DFT results

formula  space group  system  functional  remark  calculated band gap [eV]  experiment
wurtzite BeSe  P63mc  -  DD-RSH-CAM  -  4.55  BeSe (F-43m): band gap 4.0 eV
rhombohedral MgHfAs2  R-3m  -  HSE06 hybrid DFT  -  0.00  -
ZnSnSbBi  R3m  (11-20) surface, 6.8 Å film  HSE06 hybrid DFT  -  0.00  -
orthorhombic SrMgZn2F8 (010)  Cmmm  t_film = 10.6 Å  HSEsol  -  6.53  -
tetragonal CaPt2AlSi (100)  P4/nmm  t_film = 16.5 Å  HSE06 hybrid DFT  -  0.00  -
monoclinic MgCdZn4O6 (100)  C2/m  t_film = 13.0 Å  HLE16  -  2.26  -
BaCaZn  -  film with its surfaces parallel to the (100) planes, thickness t ≈ 14 Å (ordered-cell indices), Sr substitution at the outermost Ca sites  HSE06 hybrid DFT  -  0.00  -
Mg2Rh  Cmcm  -  r2SCAN meta-GGA  -  0.00  -
rhombohedral Hf2CrMn3  R-3m  -  r2SCAN meta-GGA  doubtful  0.00  -
MgAg8Sn2  C2/m  (110) surface, 3.9 Å film  HSE12s  -  0.00  -
hexagonal ordered In0.5Ga0.5S  P63mc  2D sheet, number of layers: 1  HSE06@PBE  -  2.83  -
BaGeAs2  I-42d  (110) surface, 13.2 Å film  HSE06 hybrid DFT  -  1.19  -
ZrBi  P213  (001) surface, 5.8 Å film  HSE06 hybrid DFT  -  0.00  -
orthorhombic Ti2VSi3 (010)  Amm2  t_film = 9.3 Å  HSE06 hybrid DFT  -  0.00  -
η-AuSn4 (100)  Ccce  t_film = 9.8 Å  r2SCAN meta-GGA  -  0.00  -
tetragonal Co8In (001)  I4/mmm  t_film = 5.3 Å  DFT (PBEsol)  -  0.00  -